Computed values

When ScHfGa2 (space group Amm2) is calculated with r²SCAN, the imaginary part of the interband dielectric function at 0.5 eV is 50, the imaginary part of the interband dielectric function at 0.75 eV is 34, the imaginary part of the interband dielectric function at 1 eV is 25, the imaginary part of the interband dielectric function at 1.25 eV is 18, the imaginary part of the interband dielectric function at 1.5 eV is 17 and the imaginary part of the interband dielectric function at 2 eV is 14.
When CoHfB3 (space group Cmcm, #63) is calculated with r²SCAN, the imaginary part of the interband dielectric function at 0.5 eV is 24, the imaginary part of the interband dielectric function at 0.75 eV is 23, the imaginary part of the interband dielectric function at 1 eV is 27, the imaginary part of the interband dielectric function at 1.25 eV is 30, the imaginary part of the interband dielectric function at 1.5 eV is 38 and the imaginary part of the interband dielectric function at 2 eV is 21.
We ran r²SCAN on PtIrSr6Ba2 (space group Fm-3m, #225) and found that its imaginary part of the interband dielectric function at 0.5 eV is 22, its imaginary part of the interband dielectric function at 0.75 eV is 33, its imaginary part of the interband dielectric function at 1 eV is 21, its imaginary part of the interband dielectric function at 1.25 eV is 14, its imaginary part of the interband dielectric function at 1.5 eV is 13 and its imaginary part of the interband dielectric function at 2 eV is 12.
When Ga12PdLu4 (space group Im-3m, #229) is calculated with r²SCAN, the imaginary part of the interband dielectric function at 3 eV is 18 and the imaginary part of the interband dielectric function at 5 eV is 7.8.
We ran r²SCAN on FeB-type CuY and found that its imaginary part of the interband dielectric function at 3 eV is 7.3 and its imaginary part of the interband dielectric function at 5 eV is 4.6.
When Sc5Sb4Te (space group I4/m) is calculated with r2SCAN+rVV10, the imaginary part of the interband dielectric function at 0.5 eV is 4.7, the imaginary part of the interband dielectric function at 0.75 eV is 7.7, the imaginary part of the interband dielectric function at 1 eV is 10, the imaginary part of the interband dielectric function at 1.25 eV is 11, the imaginary part of the interband dielectric function at 1.5 eV is 11 and the imaginary part of the interband dielectric function at 2 eV is 13.
When Ga2ZnAgY (space group I-4m2, #119) is calculated with r²SCAN, the imaginary part of the interband dielectric function at 0.5 eV is 19, the imaginary part of the interband dielectric function at 0.75 eV is 25, the imaginary part of the interband dielectric function at 1 eV is 30, the imaginary part of the interband dielectric function at 1.25 eV is 19, the imaginary part of the interband dielectric function at 1.5 eV is 15 and the imaginary part of the interband dielectric function at 2 eV is 14.
When Au2Ru3Y8 (space group Cmmm, #65) is calculated with r²SCAN, the imaginary part of the interband dielectric function at 0.5 eV is 59, the imaginary part of the interband dielectric function at 0.75 eV is 37, the imaginary part of the interband dielectric function at 1 eV is 29, the imaginary part of the interband dielectric function at 1.25 eV is 21, the imaginary part of the interband dielectric function at 1.5 eV is 16 and the imaginary part of the interband dielectric function at 2 eV is 17.